Simulation summary

At the rev-vdW-DF2//r2SCAN+rVV10 level, the removal of one surface atom as HfBr4(g) on restructured clean m-HfO2(001) after substituting 2 Br for each of 2.8 O atoms per nm² (lateral cell area of 1.05 nm²) (remark: not checked against measurements; a rebuilt layer, which a real surface needn't reach; an upper bound) shows a lowest removal energy found among the sites, with any ligands supplied by the surface of 3.97 eV.

At the r2SCAN+rVV10 level, the removal of one surface atom as SiF(g) on HF/Si(100) at a coverage of 3.4 HF per nm², starting from the clean p(2×2) buckled-dimer surface (lateral cell area of 1.18 nm²) (remark: not checked against measurements; an upper bound) shows a lowest removal energy found among the sites, with any ligands supplied by the surface of 6.25 eV.